Computed values

2×1-reconstructed Si(100) with each dimer atom terminated by one H, reaction Si-H* + Ni(acac)2 → Si-Ni(acac)* + Hacac (ligand exchange on a hydrogen-ended surface), 1.18 nm² surface cell
functional: r2SCAN+rVV10
remark: a structure isn't fully relaxed; crowded by its periodic images
difference in zero-point energy between the transition state and the adsorbed state: -0.07 eV
zero-point vibrational energy (ZPVE) correction to the TS energy, relative to the separated reactants: -0.08 eV

C vacancy with added 4 H near the interface of SiO2 on the polar faces of 4H-SiC, depth 3.8 Å in the 4H-SiC, SiO2 on Si-face (0001), interface 1
functional: TASK
remark: one site in one model; a metastable level in HSE06; the same calculation in HSE06 missed its lab check
position of the +2/+1 charge transition level relative to the valence-band maximum of 4H-SiC: 1.22 eV

monoclinic zirconium oxide, pair made of Cl incorporated on the O sublattice and La incorporated on the Zr sublattice, charge -1, spin 1/2, on the O site with 3 Zr at a mean 2.09 Å, about C1 symmetry, nucleus: Cl with 2 Zr at 2.46 to 2.49 Å, 2 O at 2.60 to 2.67 Å and 1 La at 2.78 Å, part of the defect, 2.49 Å from the atom with the most spin
functional: HSE
integrated spin magnetization in the atom's Voronoi volume: 0.014 electrons
l = 1 component of the spin population in the atom's PAW sphere: -0.003 electrons
atomic d spin population ρ_d (PAW sphere): 0.003 electrons

the reaction cyclo[CH(O)CHCHCH2CHCH]* + O* → cyclo[CH(O)CHCHCHCHCH]* + OH* on Rh(100)
functional: harmonic transition-state theory on RPBE//rev-vdW-DF2
log10(k_f/s⁻¹) at 200 °C, per site at unit coverages: 3.5
log10(k_f/s⁻¹) at 300 °C, per site at unit coverages: 5.1
log10(k_f/s⁻¹) at 400 °C, per site at unit coverages: 6.2

decomposition of adsorbed Si2Cl6 to adsorbed SiCl2SiCl3 and adsorbed Cl on silicon-terminated CoSi2(111) with 16.1 preadsorbed silicon atoms per square nanometer, surface cell area 1.12 nm²
functional: RPBE//rev-vdW-DF2
remark: the reactant is unbound in this method, so this means little
activation barrier relative to the adsorbed reactant: 1.21 eV

ferroelectric LN [R3c], Re incorporated on the Nb sublattice
functional: DD-RSH-CAM
remark: spin-orbit coupling matters here, and is left out; less sure for a partly filled d or f shell; a charge may not be stable
trap level E_t − E_v (0/1+): 3.74 eV
donor ionization energy (0/1+): 2.46 eV
acceptor ionization energy (1-/0): 3.89 eV
trap depth E_c − E_t (1-/0): 2.30 eV

Pca2₁ HfO2 with Sc on 6.25% and W on 3.12% of the cation sites, cell relaxed to zero stress, single Hf29Sc2WO64 SQS, all units switched together through Pbcm, oxygen penetrating the cation planes
functional: r2SCAN+rVV10
mean distance moved by the anions relative to the cations: 0.692 angstrom
path-averaged dynamical charge of the anion: -2.04 e

Bi (elemental bismuth) [R-3m], cleavage fracture on (10-11) planes, A7-type, interlayer spacing of 2.01 Å at the cleavage plane
functional: r²SCAN
cohesive stress at a rigid separation of 1.4 Å: 5.11 GPa
cohesive stress at a rigid separation of 1.9 Å: 3.23 GPa
cohesive stress at a rigid separation of 2.6 Å: 1.46 GPa
cohesive stress at a rigid separation of 3.6 Å: 0.33 GPa

clean Co(0001), O atom (bonded to C, and to 2 Co of the surface) of intact adsorbed EtCOOH, at a coverage of 1.19/nm²
functional: PBEsol ΔSCF on r2SCAN+rVV10 geometries
remark: not checked against measurements
core-level O 1s binding-energy shift (relative to O bonded to C in gaseous EtCOOH, after adding the adsorbate-free surface's work function): -0.28 eV

β-Si3N4(0001) (F: 6.0 nm⁻², NH: 6.0 nm⁻²), etch step (*N)SiF3 + HF(g) → *NH + SiF4(g) (HF breaking the last Si-N back bond; once the site has reacted with 2 HF), 1.50 nm² surface cell
functional: RPBE//r2SCAN+rVV10
remark: not checked against measurements
adsorption energy E_ads before reaction (negative = exothermic): -0.05 eV
energy of the separated products relative to the separated reactants: -1.35 eV
final-state energy relative to the separated reactants (products still adsorbed): -1.13 eV
desorption energy of the gas-phase product: -0.22 eV

Pca2₁ Hf0.5Zr0.5O2 with Sc on 12.5% and Mo on 6.25% of the cation sites, cell relaxed to zero stress, single Hf13Zr13Sc4Mo2O64 SQS, all units switched together through Pbcm, oxygen penetrating the cation planes
functional: r2SCAN+rVV10
remark: not checked against measurements
ferroelectric switching energy barrier: 158.1 meV per formula unit
total energy change on polarization reversal with the dopant configuration frozen: 0.8 meV per formula unit
half of the polarisation reversal 2P_s along the c-axis: 71.6 μC/cm2

Ta_4/ML-MoSe2 (ML = monolayer), lowest-energy structure found, unreacted with the surface
functional: GGA-PBEsol
remark: the same calculation in r2SCAN+rVV10 missed its lab check; rests on an intact structure that is metastable against reacting with the surface; the program warned about an electronic state
per-atom dissociation energy of the supported cluster into isolated adatoms: 2.86 eV
E_detach (one atom to an isolated adatom): 3.96 eV
formation energy per atom with respect to bulk metal: 3.23 eV
binding energy per atom relative to free atoms (positive = bound): 5.70 eV
fragmentation energy into adsorbed clusters of 2 and 2 atoms: 6.23 eV

reaction Ni(CH2CHCH2)(Cp)* → Ni(CH2CHCH2)* + (Cp)* on Ni-terminated δ-Ni2Si(100) (axes b < a < c)
functional: harmonic transition-state theory on rev-vdW-DF2
remark: this method missed its lab check on barriers; an adsorbate's ring lies on the surface, and has nearly left its metal; the saddle has no imaginary mode on a rigid slab
log10 of the rate constant of the forward reaction in s⁻¹ at 200 °C: 10.9
log10 of the rate constant of the forward reaction in s⁻¹ at 300 °C: 11.3
log10 of the rate constant of the forward reaction in s⁻¹ at 400 °C: 11.7

F-terminated α-Al2O3(0001) (15.3 F/nm²), reaction Al(OiPr)2* + F* → Al vacancy + AlF(OiPr)2(g) at a top Al atom (originally bonded to 3 O and 3 F), 1.37 nm² surface cell
functional: HSE06-D3(BJ)//r2SCAN+rVV10
remark: not checked against measurements; a state may be metastable
desorption energy of the etching product: 4.48 eV

ZnO (zinc(II) oxide), pair made of N incorporated on the O sublattice and a H interstitial defect, μ_tot(q = +3) = 1 μB, μ_tot(q = +2) = 0 μB
functional: DD-r2SCAN
remark: one charge is never the lowest (negative U); the pair isn't bound at some charges
trap level E_t − E_v (2+/3+): 0.74 eV
trap depth E_c − E_t (2+/3+): 2.61 eV

Ru (ruthenium metal) [P63/mmc], ordered Cu-for-Ru substitution (1 per 16 Ru sites), cell formula Ru15Cu, SG P-6m2, charge 0
functional: r²SCAN
mean a-axis lattice parameter in terms of the host cell: 2.699 angstrom
mean cell parameter c, normalised to the host cell: 4.252 angstrom